First-principles data

bilayer of GaSe-type GaInS2 (S-Ga-In-S from the bottom) on SnS2 in AbC BccB stacking, sites lettered from the bottom, anions in capitals, strained to a common lattice
functional: rev-vdW-DF2
remark: not checked against measurements
energy relative to AbC AbbA stacking: 3.74 meV per unit cell
vertical separation between the closest atomic planes of neighboring layers: 3.035 Å
electrostatic potential difference (vacuum above minus vacuum below): -285.1 mV
interlayer shear mode frequency in the rigid-layer approximation: 16.9 cm^-1
rigid-layer LBM frequency: 31.1 cm^-1

bilayer of GaSe-type Ga2SSe (Se-Ga-Ga-S from the bottom) on PtSe2 in AbC BccB stacking, sites lettered from the bottom, anions in capitals, strained to a common lattice
functional: r²SCAN+rVV10
remark: not checked against measurements
energy relative to AbC AbbA stacking: -4.62 meV per unit cell
vertical separation between the closest atomic planes of neighboring layers: 3.248 Å
electrostatic potential difference (vacuum above minus vacuum below): -105.1 mV
interlayer shear mode frequency in the rigid-layer approximation: 13.5 cm^-1
rigid-layer LBM frequency: 26.2 cm^-1
electron transfer from the bottom layer to the top layer: -3.19 ×10¹² cm⁻²

bilayer of GaSe-type Ga2SSe (Se-Ga-Ga-S from the bottom) on SnS2 in AbC CaaC stacking, sites lettered from the bottom, anions in capitals, strained to a common lattice
functional: rev-vdW-DF2
remark: not checked against measurements; sensitive to the choice of valence shells
energy relative to AbC AbbA stacking: 73.58 meV per unit cell
vertical separation between the closest atomic planes of neighboring layers: 3.765 Å